BaAu2SiSe2Te2 (space group C2) (on the lattice of BaAg2SiSe2Te2) was studied in GGA-PBEsol, where its lowest optical phonon frequency at Γ (imaginary shown as negative) equals 13.90 cm⁻¹.
Hf₂Zr₂Se₅Te₃ (space group Pm, no. 6) was studied in r2SCAN+D3(BJ), where its theoretical density equals 6.587 g/cm³, its avg. NN distance rNN equals 2.725 angstrom, its a-axis length equals 6.505 angstrom, its length of lattice vector b equals 3.834 angstrom, its c equals 13.32 angstrom and its conventional unit cell angle β equals 91.50 deg.
Within rVV10, SrBi₂S₄ (space group R-3m, no. 166) is found to have an orientationally averaged effective hole mass (harmonic average) of 0.560 mₑ, an arithmetic mean of the Voigt and Reuss shear moduli of 23.43 GPa, a Hill-averaged Young's modulus of 58.96 GPa, a C11 of 89.05 GPa and a C12 of 26.86 GPa.
LiAl₃ (space group Cmmm, no. 65) was studied in HSE, where its calculated bandgap energy equals 0.0 eV.
RbScSe2 (space group R-3m) was studied in r²SCAN, where its formation enthalpy equals -1.9 eV atom⁻¹.
LuHBr (space group R-3m, no. 166) was studied in HSE06+D3(BJ), where its density of states N(E) averaged over approximately EF ± 0.2 eV equals 0.100 states/eV per atom.
Ir2FeNi (space group I-4m2) was studied in GGA-PBEsol, where its total magnetic moment per atom equals 0.6 μB/atom.
ZnGeAs₂ (space group R3m, no. 160) was studied in HISS, where its calculated bandgap energy equals 0.0 eV. When ZnGeAs2 (chalcopyrite, I-42d) is measured, the band gap is 1.15 eV (at Γ).
BaMn₂Sb₂O (space group P4/mmm, no. 123) (with the lattice vectors of BaMn₂As₂O) was studied in GGA-PBEsol, where its avg. NN distance rNN equals 2.427 angstrom and its avg. NN distance at the Sb site (4 neighbors) equals 2.625 angstrom.
Mn₂FeHf₃Sb₆ (space group P-31m, no. 162) was studied in GGA-PBEsol, where its E_mix (ref. MnHfSb₂ and FeHfSb₂, both P-3m1) equals 25.21 meV per atom, its ν_VRH equals 0.276, its isotropic aggregate VP equals 3.892 km/s, its polycrystalline shear wave velocity equals 2.165 km/s and its elastic-constant Debye temperature TD equals 260.7 K.
Sc2NbZn (space group P4/mmm) (-3.6% biaxial strain in the (100) plane) was studied in r²SCAN, where its volume per atom equals 19 Å³/atom.
Within GGA-PBEsol, Ca3AuAl3Ge2 (space group P-62m) (remark: doubtful) is found to have a ρab (phonon-limited, 300 K) of 40.11 uOhm cm, a phonon contribution to the c-axis resistivity at 300 K of 42.35 uOhm cm, a total EPC strength λ of 0.152 and a mean free path of electrons at 300 K of 16.37 nm.
In₂S (space group Cmcm, no. 63) was studied in HSE, where its lowest optical phonon frequency at Γ (imaginary shown as negative) equals -35.35 cm⁻¹.
Within MACE-MPA-0 (machine-learned potential), CuZn2WAs4 (space group I-42m) (remark: without LO-TO splitting) is found to have a highest optical phonon frequency at Γ of 240 cm⁻¹.
Al5P2As2Bi (space group R3m) (-1.5% biaxial strain in the (0001) plane, other dimensions held) was studied in r²SCAN (remark: without LO-TO splitting), where its highest optical phonon frequency at Γ equals 449 cm⁻¹.
YAl₂N₃ (space group Imm2, no. 44) was studied in HSE, where its formation enthalpy equals -1.4 eV atom⁻¹.